r2SCAN predicts that AsCuNi₁₄ (space group Amm2) has a dNN(Ni–As) of 2.45 angstrom, a nearest-neighbour spacing d(Ni–Ni) of 2.46 angstrom and a dNN(Ni–Cu) of 2.47 angstrom.